DFT results

[r2SCANh] SrZnOTe in P63mc, (10-10) biaxial strain, ε = +1.5%: calculated band gap = 2.82 eV
[HISS+SOC] Sr2Hf3O8 in C2/m, at 3 GPa: calculated smallest direct gap = 7.018 eV
[DFT-HSE06] chromium monocarbide in Fm-3m, (110) biaxial strain, ε = +1.6%: volume = 8.9 Å³ per atom
[DFT-PBEsol] Sr3PbTe4 in Pmmm: formation energy = -1.39 eV per atom
[DFT-r2SCAN] Cu2ZnGeS3Te in Cm, shear strain of +3% between the [001] and [010] directions (remark: without LO-TO splitting): highest zone-center phonon = 351 cm⁻¹
[TPSS] TiMoSi4C6 in Pmm2: density of states within about 0.4 eV of the Fermi level = 0.235 states/eV per atom
[DFT-HSE06] V2Ag5Au3 in Amm2: magnetic moment = 0.58 μB per atom
[MS-PBEl] Mg2CdS2Se in Cmc21: electron effective mass = 0.25 electron masses
[DFT-PBEsol] niobium subcarbide in P-3m1 (remark: doubtful): mean Fermi velocity = 2.759 10⁵ m/s
[DFT-r2SCAN] Sr2LaNi in P4mm, using the Ca2LaNi cell parameters: calculated band gap = 0.00 eV
[DFT-PBEsol] PtPdCo2 in Cmmm: volume = 12.8 Å³ per atom
[PET-OMAD-S (machine-learned potential)] SrRuIrAs2 in I-4m2 (remark: without LO-TO splitting): highest zone-center phonon = 259 cm⁻¹